Simulation summary

Crystal & Space group & Functional & Result \\
\hline
CdMoTeO$_{6}$ & P$\bar{4}$2$_{1}$m & r²SCAN+rVV10 and r²SCAN & electron-polaron mass m$_{pol}$ 6.4 m_0 \\
Bi$_{3}$TiSbO$_{9}$ & P2$_{1}$ & r2SCAN & electron-polaron mass m$_{pol}$ 6.5 m_0 \\
Ca$_{2}$MgMoO$_{6}$ & P2$_{1}$/c & r2SCAN & electron-polaron mass m$_{pol}$ 4.0 m_0 \\
brannerite-type MgV$_{2}$O$_{6}$ & - & r2SCAN & electron-polaron mass m$_{pol}$ 9.4 m_0 \\
SrGe2 & Pnma & r2SCAN & electron-polaron mass m$_{pol}$ 0.42 m_0 \\
Ca$_{2}$BiNbO$_{6}$ & Cmc2$_{1}$ & r2SCAN & electron-polaron mass m$_{pol}$ 2.6 m_0 \\
orthorhombic CaZrO$_{3}$ & - & r2SCAN & electron-polaron mass m$_{pol}$ 1.8 m_0 \\
TiP$_{2}$S$_{6}$ & R3 & r²SCAN+rVV10 and r²SCAN & electron-polaron mass m$_{pol}$ 3.6 m_0; hole polaron effective mass 1.9 m_0 \\
palmierite-type Ba$_{3}$(PO$_{4}$)$_{2}$ & - & r2SCAN & electron-polaron mass m$_{pol}$ 4.7 m_0 \\
CuPS$_{3}$ & P4$_{2}$/mnm & r2SCAN & electron-polaron mass m$_{pol}$ 4.1 m_0; hole polaron effective mass 2.0 m_0 \\
phoenicochroite (Pb$_{2}$CrO$_{5}$) & - & r2SCAN & electron-polaron mass m$_{pol}$ 6.3 m_0 \\
C4H8BNaO4 & C2/c & r²SCAN+rVV10 and r²SCAN & electron-polaron mass m$_{pol}$ 4.0 m_0 \\
Ba$_{3}$ZnTiWO$_{9}$ & P6$_{3}$mc & r2SCAN & electron-polaron mass m$_{pol}$ 3.9 m_0 \\
Nb12MoO33 & P1 & r2SCAN & electron-polaron mass m$_{pol}$ 1.8 m_0 \\
Al2Te5 & Cmc21 & r²SCAN+rVV10 and r²SCAN & electron-polaron mass m$_{pol}$ 0.47 m_0 \\
alpha-Pb$_{3}$O$_{2}$(SO$_{4}$) & - & r²SCAN+rVV10 and r²SCAN & electron-polaron mass m$_{pol}$ 3.4 m_0 \\
YScO$_{3}$ & R$\bar{3}$ & r2SCAN & electron-polaron mass m$_{pol}$ 3.8 m_0 \\
CuGa$_{2}$AsS$_{2}$ & I$\bar{4}$m2 & r2SCAN & electron-polaron mass m$_{pol}$ 0.12 m_0; hole polaron effective mass 0.65 m_0 \\
Cs$_{2}$LiNbS$_{4}$ & P$\bar{1}$ & r²SCAN+rVV10 and r²SCAN & electron-polaron mass m$_{pol}$ 8.0 m_0 \\
TiMnRhSi & F$\bar{4}$3m & r2SCAN & electron-polaron mass m$_{pol}$ 0.75 m_0 \\
Sr$_{2}$PdO$_{4}$ & Pbam & r2SCAN & electron-polaron mass m$_{pol}$ 4.0 m_0; hole polaron effective mass 3.0 m_0 \\